Task: estimate the r2SCAN meta-GGA result for Ti₉O₂N₄ (P3̄c1, No. 165).
Answer: width of the spectral range with hyperbolic behavior 0.00 eV, chroma C* 2, color coordinate L* 75, a* 0.00, b* (yellowness/blueness) 2 and lowest principal plasma energy 2.71 eV

Task: estimate the r2SCAN meta-GGA result for Y₅Ge₂Te₂ (Cmce, No. 64).
Answer: width of the spectral range with hyperbolic behavior 0.00 eV, chroma C* 4, color coordinate L* 68, a* -4, b* (yellowness/blueness) 1 and lowest principal plasma energy 1.94 eV

Task: estimate the r2SCAN meta-GGA result for Li₃GaGe₂ (Cmcm, No. 63).
Answer: width of the spectral range with hyperbolic behavior 1.22 eV, chroma C* 2, color coordinate L* 82, a* 0.00, b* (yellowness/blueness) -1 and lowest principal plasma energy 3.24 eV

Task: estimate the r2SCAN meta-GGA result for Li5Ge3 (P63/mcm).
Answer: width of the spectral range with hyperbolic behavior 0.00 eV, chroma C* 2, color coordinate L* 82, a* -1, b* (yellowness/blueness) 1 and lowest principal plasma energy 2.50 eV

Q: What does r2SCAN meta-GGA give for RbKAu₄ (F4̄3m, No. 216)?
A: The width of the spectral range with hyperbolic behavior is 0.00 eV, the chroma C* is 22, the color coordinate L* is 74, the a* is 17, the b* (yellowness/blueness) is 14 and the lowest principal plasma energy is 4.83 eV.

Task: estimate the r2SCAN meta-GGA result for Sr₄Ta₃VO₁₂ (C2/m, No. 12).
Answer: width of the spectral range with hyperbolic behavior 0.32 eV, chroma C* 26, color coordinate L* 37, a* 17, b* (yellowness/blueness) 19 and lowest principal plasma energy 1.05 eV

Task: estimate the r2SCAN meta-GGA result for ZnAl (P63/mmc).
Answer: width of the spectral range with hyperbolic behavior 0.00 eV, chroma C* 1, color coordinate L* 96, a* 0.00, b* (yellowness/blueness) 1 and lowest principal plasma energy 7.87 eV

Q: What does r2SCAN meta-GGA give for YGe₃ (Cmmm, No. 65)?
A: The width of the spectral range with hyperbolic behavior is 0.00 eV, the chroma C* is 5, the color coordinate L* is 83, the a* is 0.00, the b* (yellowness/blueness) is 5 and the lowest principal plasma energy is 2.54 eV.